Compound; Symmetry; System; Theory; Result
HfZr2TiO8; Pm; +2.4% [100] uniaxial strain; PET-MAD-S 1.6 (machine-learned potential); "energy difference ΔE with respect to the unstrained lattice 1.421 meV atom⁻¹; uniaxial stress σ (positive in tension) 1.083 GPa"
MgZn2O3; P3m1; +1.5% biaxial strain in the (0001) plane; rigid-ion Morse (force field); "energy difference ΔE with respect to the unstrained lattice 2.399 meV atom⁻¹; mean biaxial stress (tension positive) 2.053 GPa"
berndtite (SnS2); P-3m1; +1% (0001) biaxial strain, out-of-plane dimension fixed; PBE+D3(BJ); "energy difference ΔE with respect to the unstrained lattice 1.921 meV atom⁻¹; mean biaxial stress (tension positive) 1.524 GPa"
TiSn3S4Te4; R3m; (0001) in-plane biaxial strain of -2.4%; PET-OMat-S (machine-learned potential); "energy difference ΔE with respect to the unstrained lattice 4.239 meV atom⁻¹; mean biaxial stress (tension positive) -1.019 GPa"